Within DFT-r2SCAN, SmMnSi2 [Cmcm] is found to have a Bader partial charge averaged over Sm sites of 1.48 e, a Bader partial charge averaged over Mn sites of 0.26 e and a Bader partial charge averaged over Si sites of -0.87 e.